- AlN(10-10) with one NH2 on each surface Al atom and one H on each surface N atom, N atom (in C3H10AlN2O; bonded to 2 H and N; accepting 2 H bonds from N) of the adsorbed product of the step N-AlMe(OiPr)* + N2H4 → N-Al(OiPr)(NHNH2)* + CH4 (earlier: AlMe2(OiPr) monomer binds at N-H and loses Me as CH4), adsorbed at a surface density of 1.08 × 10¹⁴ per cm²: PBEsol ΔSCF on r²SCAN+rVV10 geometries (remark: its lab check passed, but had no case like this; the product may have lower forms) N 1s core ionization energy (relative to the vacuum level of the surface with no adsorbate, calibrated using one experimental peak) 404.41 eV, nitrogen 1s core-electron binding energy shift (ΔCEBE) from the same level in the substrate 3.47 eV
- surface-hydroxylated m-HfO2(-111) (2.3 OH_t and 2.3 OH_br per nm²), N atom (in C6H19N3OTa; bonded to 2 C and Ta; accepting an H bond from O; one of 2 alike) of the adsorbed product of the step O-Ta(NMe2)4* + H2O → O-Ta(NMe2)3(OH)* + HNMe2 (earlier: Ta(NMe2)5 binds at O-H and loses NMe2 as HNMe2), adsorbed at a surface density of 0.76 × 10¹⁴ per cm²: HSE06 ΔSCF on r²SCAN+rVV10 geometries (remark: its lab check passed, but had no case like this; the product may have lower forms) N 1s core ionization energy (relative to the vacuum level of the surface with no adsorbate, calibrated using one experimental peak) 403.16 eV